First-principles data

low-density a-InGaZnO$_4$ model with ρ = 5.24 g·cm⁻³, Ga atom (bonded to 4 O; 3.43 Å from the defect) at an O vacancy holding one H (charge +1; as H on metal; the missing O was bonded to 1 In, 1 Ga and 1 Zn; nearest metals Zn at 1.8 Å, In at 2.0 Å, Ga at 2.8 Å, Zn at 3.0 Å and Zn at 3.3 Å); r2SCAN (remark: such values missed their lab check; a learned potential made the glass; the structure isn't a minimum in HSE06); ⁷¹Ga quadrupolar coupling constant C_Q -16.8 MHz; η$_Q$ 0.29
amorphous Ga2O3, Ga atom (bonded to 4 O at 1.81 to 1.87 Å) (the higher in coupling of 2 such), defect-free, quenched sample 1; r2SCAN (remark: such values missed their lab check; a learned potential made the glass); ⁷¹Ga quadrupolar coupling constant C_Q 19.2 MHz; η$_Q$ 0.77